{"compound": "monolayer F-terminated Si(111) (one F per top Si atom) after uptake of a further 5.2 F atoms per nm²", "system": "removal of one surface atom as SiF3(g), 1.15 nm² supercell", "method": "RPBE//r2SCAN+rVV10", "remark": "not checked against measurements; a rebuilt layer, which a real surface needn't reach; an upper bound", "removal energy (at the easiest site found, with any ligands taken from the surface) [eV]": 2.56}